Formula; Case; Functional; net Hirshfeld charge on the Cr atom [e]; Hirshfeld spin population ρ_spin(Cr)
gaseous Cr(C2H4)(CO)5⁻; doublet, in loosely held pieces, anion of: pentacarbonyl(ethylene)chromium; ωB97X-D3(BJ); 0.14; 0.30